DFT results

Formula; Space group; Theory; Result
Ag14Mn2Se9; P-3; DFT (r2SCAN); "mean Bader charge (Ag) 0.31 e; mean Bader charge (Mn) 1.09 e; mean Bader charge (Se) -0.73 e"
C36H36Fe2O2S2Sn; P1; r2SCAN+rVV10; "mean Bader charge (Fe) 0.84 e; mean Bader charge (Sn) 1.71 e; mean Bader charge (H) 0.06 e; mean Bader charge (C) -0.16 e; mean Bader charge (O) -1.33 e; mean Bader charge (S) 1.35 e"
Rb2PbU3O12; R-3m; DFT (r2SCAN); "mean Bader charge (Rb) 0.94 e; mean Bader charge (Pb) 2.21 e; mean Bader charge (U) 3.03 e; mean Bader charge (O) -1.10 e"
Ca4YMg5; P4/mmm; DFT (r2SCAN); "mean Bader charge (Ca) 1.20 e; mean Bader charge (Y) 0.91 e; mean Bader charge (Mg) -1.14 e"
Ba2Pd4AuIn3; P-4m2; DFT (r2SCAN); "mean Bader charge (Ba) 1.32 e; mean Bader charge (Pd) -0.74 e; mean Bader charge (Au) -0.60 e; mean Bader charge (In) 0.31 e"
Ba12Pd5Pt; C2/m; r2SCAN+rVV10; "mean Bader charge (Ba) 0.82 e; mean Bader charge (Pd) -1.62 e; mean Bader charge (Pt) -1.77 e"
Ca2MgSbO6; P21/c; DFT (r2SCAN); "mean Bader charge (Ca) 1.61 e; mean Bader charge (Mg) 1.77 e; mean Bader charge (Sb) 3.06 e; mean Bader charge (O) -1.34 e"
LaYIn6; P4/mmm; DFT (r2SCAN); "mean Bader charge (La) 1.21 e; mean Bader charge (Y) 1.46 e; mean Bader charge (In) -0.45 e"